Computed values

At the rVV10 level, W2SeS2Te in Cm (+1% uniaxial strain along [001]) shows a volume of 21.5 Å³/atom.